{"formula": "CuHg₂PCl₂", "sg": "#43", "xc": "hybrid DFT (HSE06)", "magnetic moment [Bohr magnetons per atom]": 0.00}
{"formula": "ZnBe₄Se₅", "sg": "#36", "xc": "r2SCAN+rVV10", "magnetic moment [Bohr magnetons per atom]": 0.00}
{"formula": "Bi₃Ga₂IrO₉", "sg": "#147", "xc": "HSE06+D3", "magnetic moment [Bohr magnetons per atom]": 0.00}
{"formula": "Cs₃RbPtTe", "sg": "#11", "xc": "r2SCAN+rVV10", "magnetic moment [Bohr magnetons per atom]": 0.00}
{"formula": "ScTiP2", "sg": "R-3m", "xc": "r2SCAN+rVV10", "magnetic moment [Bohr magnetons per atom]": 0.00}
{"formula": "AcGe2", "sg": "P6/mmm", "xc": "r2SCAN+rVV10", "magnetic moment [Bohr magnetons per atom]": 0.00}
{"formula": "Sc₂Co₅NiB", "sg": "#107", "xc": "DFT (r2SCAN)", "magnetic moment [Bohr magnetons per atom]": 0.42}
{"formula": "AuZn₄", "sg": "#87", "xc": "r2SCAN+rVV10", "magnetic moment [Bohr magnetons per atom]": 0.00}
{"formula": "BaCdHfTe₄", "sg": "#40", "xc": "r2SCAN+rVV10", "magnetic moment [Bohr magnetons per atom]": 0.00}
{"formula": "ordered Ga₀.₅Al₁.₅O₃", "sg": "#74", "xc": "hybrid DFT (HSE06)", "magnetic moment [Bohr magnetons per atom]": 0.00}
{"formula": "Nb₅MoSb₄Te₁₀", "sg": "#42", "xc": "r2SCAN+rVV10", "remark": "the magnetic order is undecided", "magnetic moment [Bohr magnetons per atom]": 0.05}
{"formula": "LaAg₃₅", "sg": "#187", "xc": "DFT (r2SCAN)", "magnetic moment [Bohr magnetons per atom]": 0.00}
{"formula": "Na₆Mg₂Al₂HfSnO₁₂", "sg": "#5", "xc": "DFT (r2SCAN)", "magnetic moment [Bohr magnetons per atom]": 0.00}
{"formula": "CuCrTi2S6", "sg": "Cm", "xc": "DFT (r2SCAN)", "magnetic moment [Bohr magnetons per atom]": 0.00}
{"formula": "KRh₄In₅", "sg": "#129", "xc": "r2SCAN+rVV10", "magnetic moment [Bohr magnetons per atom]": 0.00}
{"formula": "Pd2ZnSi", "sg": "Fm-3m", "xc": "DFT (r2SCAN)", "magnetic moment [Bohr magnetons per atom]": 0.00}
{"formula": "Ti₂TaO₂N", "sg": "#25", "xc": "DFT (r2SCAN)", "magnetic moment [Bohr magnetons per atom]": 0.00}
{"formula": "K3VO4", "sg": "P63", "xc": "DFT (r2SCAN)", "magnetic moment [Bohr magnetons per atom]": 0.00}
{"formula": "BaZnAlF₇", "sg": "#15", "xc": "DFT (r2SCAN)", "magnetic moment [Bohr magnetons per atom]": 0.00}
{"formula": "Pt₂Ga₂Al", "sg": "#156", "xc": "r2SCAN+rVV10", "magnetic moment [Bohr magnetons per atom]": 0.00}
{"formula": "IrPt", "sg": "C2/m", "xc": "DFT (r2SCAN)", "magnetic moment [Bohr magnetons per atom]": 0.00}
{"formula": "ordered K₀.₇₅Na₀.₂₅CuSe", "sg": "#25", "xc": "optB86b-vdW", "magnetic moment [Bohr magnetons per atom]": 0.00}
{"formula": "ordered GaSb₀.₅P₀.₅", "sg": "#33", "xc": "r2SCAN+rVV10", "magnetic moment [Bohr magnetons per atom]": 0.00}
{"formula": "ordered Cs₄.₅K₁.₅MnW₂O₁₂", "sg": "#1", "xc": "r2SCAN+U", "remark": "the magnetic order is undecided", "magnetic moment [Bohr magnetons per atom]": 0.05}
{"formula": "Ta₇IrGa₂", "sg": "#10", "xc": "DFT (r2SCAN)", "magnetic moment [Bohr magnetons per atom]": 0.00}
{"formula": "Hg₃Zn₃Se₄S₂", "sg": "#122", "xc": "DFT (r2SCAN)", "magnetic moment [Bohr magnetons per atom]": 0.00}
{"formula": "ZrIn3", "sg": "I4/mmm", "xc": "DFT (r2SCAN)", "magnetic moment [Bohr magnetons per atom]": 0.00}
{"formula": "Ba₂B₄Se₁₃", "sg": "#14", "xc": "hybrid DFT (HSE06)", "magnetic moment [Bohr magnetons per atom]": 0.00}
{"formula": "ordered In₀.₄₃₇₅Ga₀.₀₆₂₅Al₀.₅As", "sg": "#81", "xc": "DFT (r2SCAN)", "magnetic moment [Bohr magnetons per atom]": 0.00}
{"formula": "HfTaOs₂", "sg": "#225", "xc": "r2SCAN+rVV10", "magnetic moment [Bohr magnetons per atom]": 0.00}
{"formula": "Rb24La7ReO24", "sg": "Pm", "xc": "r2SCANh", "remark": "the magnetic order is undecided", "magnetic moment [Bohr magnetons per atom]": 0.04}
{"formula": "ordered Rb₀.₅Li₀.₅O", "sg": "#62", "xc": "DFT (r2SCAN)", "magnetic moment [Bohr magnetons per atom]": 0.00}